DFT results

glassy Y2O3, reaction Y-O + HCl → Y-Cl + H-O of one molecule with one Y-O bond, at one 2.27 Å bond picked for a low product, with the attacked Y bonded to 7 O, and the leaving O to 4 Y at angles of 93°, 123° and 133° to the bond, before the molecule comes; r2SCAN+rVV10 (remark: a learned potential made the glass); Bader charge on the attacked Y atom: 2.25 e; Bader charge q(O) of the leaving atom: -1.45 e